Calculated properties

crystal; system; functional; remark; result
one additional B atom incorporated in an amorphous Ta2N matrix; in one cell, at the highest saddle of the easiest endless path, with nearby atoms N 1.61, Ta 2.30, Ta 2.39, Ta 2.49, Ta 2.67, Ta 2.68 Å away, without zero-point energy; r2SCAN; "not checked against measurements; for H in metallic glasses such barriers are mostly above the measured ones; a learned potential made the glass"; "activation energy of permeation (per atom, from α-rhombohedral B) 1.53 eV; activation energy of diffusion 3.27 eV"
one additional O atom incorporated in an amorphous W2N matrix; in one simulation cell, at the highest saddle point of the most favorable long-range diffusion path, 1.94, 1.97 and 1.99 Å from neighboring W atoms, excluding zero-point energy; RPBE on rescaled r2SCAN geometries; "not checked against measurements; a cell of the glass isn't fully settled; for H in metallic glasses such barriers are mostly above the measured ones; a learned potential made the glass"; "activation energy of permeation (per atom, from triplet O2 gas) -0.01 eV; activation energy of diffusion 2.06 eV"